DFT results

Compound	Symmetry	Functional	Result	expt.
LSO (lutetium monosilicate)	-	r²SCAN	density ρ 7.42 g/cm^3; formation energy ΔEcp relative to the most competing phases -10 meV atom⁻¹; cohesive energy Ec 7.06 eV atom⁻¹	density = 7.4 g/cm³ (298 K, Ce-activated)
BeCd3Te4	No. 121	r2SCAN+rVV10	density ρ 5.73 g/cm^3; formation energy ΔEcp relative to the most competing phases 15 meV atom⁻¹; cohesive energy Ec 2.72 eV atom⁻¹	-
TcPb15O16	No. 99	r2SCAN+rVV10	density ρ 9.09 g/cm^3; formation energy ΔEcp relative to the most competing phases 55 meV atom⁻¹; cohesive energy Ec 4.28 eV atom⁻¹	-
Ca2Ba6As2Te5	No. 166	r2SCAN+rVV10	density ρ 4.74 g/cm^3; formation energy ΔEcp relative to the most competing phases 2 meV atom⁻¹; cohesive energy Ec 4.31 eV atom⁻¹	-
Si4P2S5	P42/mcm	r²SCAN	density ρ 1.31 g/cm^3; formation energy ΔEcp relative to the most competing phases 22 meV atom⁻¹; cohesive energy Ec 4.21 eV atom⁻¹	-
Au2Pt2Ti3C2	No. 166	r²SCAN	density ρ 12.74 g/cm^3; cohesive energy Ec 5.96 eV atom⁻¹; Fermi-level density of states 0.35 per eV per atom	-
Bi2Gd4O	No. 59	r2SCAN+rVV10	density ρ 9.80 g/cm^3; formation energy ΔEcp relative to the most competing phases 113 meV atom⁻¹; cohesive energy Ec 5.07 eV atom⁻¹; Fermi-level density of states 0.31 per eV per atom	-
AlTaCo2	No. 225	r²SCAN	density ρ 10.42 g/cm^3; formation energy ΔEcp relative to the most competing phases -102 meV atom⁻¹; cohesive energy Ec 5.75 eV atom⁻¹; Fermi-level density of states 0.19 per eV per atom	-
Be17Y2	No. 166	r²SCAN	density ρ 2.82 g/cm^3; cohesive energy Ec 3.98 eV atom⁻¹; Fermi-level density of states 0.182 per eV per atom	-
AlIr3FeLi	No. 174	r²SCAN	density ρ 13.75 g/cm^3; formation energy ΔEcp relative to the most competing phases 189 meV atom⁻¹; cohesive energy Ec 5.54 eV atom⁻¹; Fermi-level density of states 0.48 per eV per atom	-
Pt4P	R-3m	r²SCAN	density ρ 17.07 g/cm^3; cohesive energy Ec 5.37 eV atom⁻¹; Fermi-level density of states 0.494 per eV per atom	-
Re2Hf	No. 194	r²SCAN	density ρ 17.83 g/cm^3; formation energy ΔEcp relative to the most competing phases -127 meV atom⁻¹; cohesive energy Ec 7.59 eV atom⁻¹; Fermi-level density of states 0.67 per eV per atom	-
ThPdS3	No. 62	r2SCAN+rVV10	density ρ 6.98 g/cm^3; formation energy ΔEcp relative to the most competing phases 26 meV atom⁻¹; cohesive energy Ec 5.54 eV atom⁻¹	-
Ga24Th10RbCs4	No. 51	r2SCAN+rVV10	density ρ 6.81 g/cm^3; formation energy ΔEcp relative to the most competing phases 33 meV atom⁻¹; cohesive energy Ec 4.18 eV atom⁻¹; Fermi-level density of states 0.25 per eV per atom	-
ZnCo4La	No. 65	r²SCAN	density ρ 7.94 g/cm^3; formation energy ΔEcp relative to the most competing phases 44 meV atom⁻¹; cohesive energy Ec 4.11 eV atom⁻¹; Fermi-level density of states 0.67 per eV per atom	-
Hf2CN	No. 166	r²SCAN	density ρ 13.20 g/cm^3; cohesive energy Ec 7.90 eV atom⁻¹; Fermi-level density of states 0.219 per eV per atom	-